Task: estimate the DFT (r2SCAN) result for the LiGaCl4 (100) surface in P2_1/c, #14 (Cl-terminated, with GaCl beneath).
Answer: occupied surface-state level above the bulk VBM 0.25 eV and average surface stress (f_xx + f_yy)/2 (positive in tension) 0.1 N/m

Q: What does r2SCAN+U give for the Ni3Fe4(PO4)6 (01-1) surface in P-1, #2 (terminated by O (out of NiO2), with NiO (out of NiO2) and PO2 beneath)?
A: The occupied surface-state level above the bulk VBM is 0.39 eV and the average surface stress (f_xx + f_yy)/2 (positive in tension) is 3.1 N/m.

Task: estimate the DFT (r2SCAN) result for the (01-12) surface of MgIrF6 in R-3 (ending in half a plane of F over 2 F and MgIr).
Answer: occupied surface-state level above the bulk VBM 0.12 eV and average surface stress (f_xx + f_yy)/2 (positive in tension) 0.2 N/m

Q: What does DFT (r2SCAN) give for the K2(OH)Br (012) surface in P2_1/m, #11 (terminated by H (out of KHBr), with O, K, KBr (out of KHBr) and KHBr beneath)?
A: The occupied surface-state level above the bulk VBM is 0.43 eV and the average surface stress (f_xx + f_yy)/2 (positive in tension) is 0.2 N/m.

Q: What does DFT (r2SCAN) give for the (110) surface of zircon-type ScVO4 in I41/amd (ending in 2 O over ScV)?
A: The occupied surface-state level above the bulk VBM is 0.14 eV and the average surface stress (f_xx + f_yy)/2 (positive in tension) is 1.5 N/m.

Q: What does DFT (r2SCAN) give for the orthorhombic Y2W3O12 (100) surface in Pbcn, #60 (O-terminated, with O and WO beneath)?
A: The occupied surface-state level above the bulk VBM is 0.48 eV and the average surface stress (f_xx + f_yy)/2 (positive in tension) is 0.6 N/m.

Task: estimate the DFT (r2SCAN) result for the alpha-Mg2V2O7 (10-1) surface in P2_1/c, #14 (O-terminated, with O, O and MgV beneath).
Answer: occupied surface-state level above the bulk VBM 0.27 eV and average surface stress (f_xx + f_yy)/2 (positive in tension) 0.7 N/m

Task: estimate the DFT (r2SCAN) result for a (103)-oriented surface of rorisite (CaClF) in P4/nmm, #129 (CaCl-terminated, with F beneath).
Answer: occupied surface-state level above the bulk VBM 0.66 eV, lowest empty surface level below the bottom of the conduction band 0.31 eV and average surface stress (f_xx + f_yy)/2 (positive in tension) 0.5 N/m